Computed values

Within r2SCAN+rVV10, a (1 0 1) slab of ordered W1.5Mo0.5Cr (P4/mmm, #123) (8.7 Å thick film) (remark: doubtful: a missing or small moment may come from starting with too little spin, or none) is found to have a surface energy per unit area of 4.1 J/m2.

A (11-20) slab of CaSSeY (R3m, #160) (9.9 Å thick film) was studied in DFT (LDA) (remark: doubtful: it includes the strain energy of another functional's geometry), where its surface energy per unit area equals 1.1 J/m2.

A (0 1 0) slab of ordered Mg0.5Hg0.5Se (Cm, #8) (8.6 Å thick film) was studied in DFT (PBEsol), where its surface energy per unit area equals 0.3 J/m2.

A (1 1 0) slab of γ-iron disilicide (5.7 Å thick film) was studied in WC (remark: doubtful: it includes the strain energy of another functional's geometry), where its surface energy per unit area equals 1.7 J/m2.

A (10-10) slab of GaMg2Ru (P63/mmc, #194) (14.9 Å thick film) was studied in PET-OMAD-S (machine-learned potential), where its surface energy per unit area equals 1.6 J/m2.

Within HSE03, a (11-20) slab of CN3Nb3Ti (R3m, #160) (7.7 Å thick film) (remark: doubtful: it includes the strain energy of another functional's geometry) is found to have a surface energy per unit area of 2.6 J/m2.

Within HSE12s, a (0 0 1) slab of BaBr2H4O2 (C2/c, #15) (11.4 Å thick film) (remark: doubtful: it includes the strain energy of another functional's geometry) is found to have a surface energy per unit area of 0.2 J/m2.

Within DFT (r2SCAN), a (11-20) slab of BaPtZn (P-6m2, #187) (13.2 Å thick film) is found to have a surface energy per unit area of 0.7 J/m2.

Within DFT (PBEsol), a (11-20) slab of AlNV2 (P63/mmc, #194) (5.7 Å thick film) is found to have a surface energy per unit area of 2.6 J/m2.

A (1 0 1) slab of FePtTa4 (P4/mcc, #124) (3.9 Å thick film) was studied in DFT (r2SCAN), where its surface energy per unit area equals 2.7 J/m2.

Within N12, a (1 0 1) slab of scheelite-type yttrium orthovanadate (4.6 Å thick film) (remark: doubtful: it includes the strain energy of another functional's geometry) is found to have a surface energy per unit area of 0.6 J/m2.

Within r2SCAN+rVV10, a (1 1 0) slab of Cs2Ni3S4 (Fmmm, #69) (7.6 Å thick film) (remark: doubtful: it includes the strain energy of another functional's geometry) is found to have a surface energy per unit area of 0.9 J/m2.